Simulation summary

| crystal | case | method | remark | quadrupole coupling constant e²qQ/h of ⁷⁵As [MHz] | Voronoi spin population of the atom [electrons] |
|---|---|---|---|---|---|
| ZB gallium monoarsenide | As-on-Ga antisite next to H in an interstitial position, charge 0, spin 1/2, about C3v symmetry, nucleus: As with 1 H at 1.56 Å and 3 As at 2.52 Å, part of the defect, 2.52 Å from the atom with the most spin | r2SCAN on HSE06 geometries | this charge is never the stable one | -71.6 | 0.084 |